Calculated properties

Formula & System & Theory & Remark & Charge state stable throughout the band gap of GaAs [e] \\
\hline
an As dangling bond (backed by two Ga and one As) near the interface of Al2O3 on As-terminated GaAs(001) & 1.2 Å into the GaAs from interface 2, the lower As-terminated (001) face of GaAs against Al2O3 & TASK & one site in one model; shallow levels aren't counted & -1 \\